Computed values

crystal, system, method, remark, result
"amorphous mixed oxide of indium, gallium and zinc in the atomic proportions 10:1:1", "O atom (bonded to 4 In; 3.05 Å from the defect) at interstitial H (charge +1; as a hydroxyl; nearest metals In at 2.7 Å, In at 2.7 Å, In at 2.7 Å, In at 3.2 Å and In at 3.2 Å)", HSE06 on r2SCAN geometries, such values missed their lab check; a learned potential made the glass; the structure isn't a minimum in HSE06, oxygen-17 quadrupolar coupling C_Q 2.54 MHz
"amorphous mixed oxide of indium, gallium and zinc in the atomic proportions 2:1:2", "O atom (bonded to 2 In and 1 Ga; 3.55 Å from the defect) at interstitial H (charge +1; as a hydroxyl; nearest metals Ga at 2.5 Å, Ga at 2.5 Å, Zn at 2.6 Å, In at 2.7 Å and In at 2.7 Å)", HSE06 on r2SCAN geometries, such values missed their lab check; a learned potential made the glass; includes a lasting rearrangement of the glass, oxygen-17 quadrupolar coupling C_Q 5.22 MHz
amorphous Ga₂O₃, "O atom (bonded to 3 Ga; 3.18 Å from the defect) at interstitial H (charge -1; as H on metal; nearest metals Ga at 1.6 Å, Ga at 2.5 Å, Ga at 3.0 Å, Ga at 3.2 Å and Ga at 3.3 Å)", DFT-r2SCAN, "such values missed their lab check; a learned potential made the glass; usually not the lowest form at this charge; includes a lasting rearrangement of the glass; the sign means little, as η is near 1", oxygen-17 quadrupolar coupling C_Q 5.06 MHz; asymmetry parameter of the nuclear quadrupole interaction 0.98
amorphous Ga-Zn-O with Ga:Zn = 1:5, "O atom (bonded to 4 Zn; 3.17 Å from the defect) at interstitial H (charge -1; as H on metal; nearest metals Zn at 1.7 Å, Zn at 1.8 Å, Zn at 2.9 Å, Zn at 3.0 Å and Ga at 3.1 Å)", HSE06 on r2SCAN geometries, such values missed their lab check; a learned potential made the glass; usually not the lowest form at this charge, oxygen-17 quadrupolar coupling C_Q 2.62 MHz
amorphous In-Ga-O with In:Ga = 1:1, "O atom (bonded to 2 In and 1 Ga at 1.93 to 2.11 Å), undefected host, quenched structure no. 7", HSE06 on r2SCAN geometries, such values missed their lab check; a learned potential made the glass, oxygen-17 quadrupolar coupling C_Q 5.30 MHz
amorphous In-Ga-Zn oxide (In:Ga:Zn = 2:1:3), "O atom (bonded to 1 In and 2 Zn at 1.93 to 2.05 Å), defect-free, quenched sample 4", DFT-r2SCAN, such values missed their lab check; a learned potential made the glass, oxygen-17 quadrupolar coupling C_Q 5.05 MHz; asymmetry parameter of the nuclear quadrupole interaction 0.69
amorphous Ga-Zn-O with Ga:Zn = 1:1, "O atom (bonded to 2 Ga and 1 Zn at 1.81 to 2.06 Å), undefected host, quenched structure no. 3", DFT-r2SCAN, such values missed their lab check; a learned potential made the glass, oxygen-17 quadrupolar coupling C_Q 4.64 MHz; asymmetry parameter of the nuclear quadrupole interaction 0.58
"amorphous mixed oxide of indium, gallium and zinc in the atomic proportions 3:2:1", "O atom (bonded to 3 In; 2.99 Å from the defect) at an O vacancy (charge +2; the missing O was bonded to 4 In; nearest metals In at 2.3 Å, In at 2.5 Å, In at 2.6 Å, In at 2.9 Å and In at 3.2 Å)", DFT-r2SCAN, "such values missed their lab check; a learned potential made the glass; the sign means little, as η is near 1", oxygen-17 quadrupolar coupling C_Q 5.03 MHz; asymmetry parameter of the nuclear quadrupole interaction 0.94